We ran LAK on the tantalum carbide TaC (space group P6<sub>3</sub>mc, No. 186) and found that its electronic density of states near the Fermi level (within about 0.4 eV) is 0.329 states/eV per atom.

We ran rVV10 on the (10-10) face of hafnium nitride HfN (space group P6<sub>3</sub>/mmc, No. 194) (slab thickness = 10.9 Å) and found that its electronic density of states near the Fermi level (within about 0.2 eV) is 0.385 states/eV per atom.

We ran PET-OMAD-S (machine-learned potential) on the (001) surface of pyrite-type PtP2 (space group Pa-3) (11.4 Å film) and found that its surface energy per unit area is 1.55 J m-2.

We ran HSE06@PBE on the aluminum nitride AlN and found that its calculated width of the largest electronic gap close to E<sub>F</sub> is 5.535 eV and its calculated gap between the highest occupied and lowest unoccupied levels is 5.535 eV. Measurements on AlN (P63mc) find a band gap of 6.2 eV (2H, direct).

When the (110) face of indium phosphide InP (slab thickness = 10.4 Å) is calculated with PET-OMat-S (machine-learned potential), the surface energy per unit area is 0.58 J m-2. Experiment gives it a surface energy of 0.86 J/m² (single crystal, (110) face, indentation bend fracture).

We ran DFT-PBEsol on YInSc3AlN6 (space group Cm) and found that its electron effective mass is 0.37 m_0.

We ran PBE+D3(BJ) on the point defect Ta<sub>i</sub><sup>×</sup> in palladium tantalum niobium sulfide PdTaNbS<sub>6</sub> (space group Cm, No. 8) (vs. pure elements, 27 atoms/cell) and found that its formation enthalpy is -0.69 eV.

When a sheet of 3R-MoSe2 (space group R3m) (2 layers) is calculated with PBE+D3(BJ), the hole effective mass (harmonic mean over directions) is 1.318 m_0.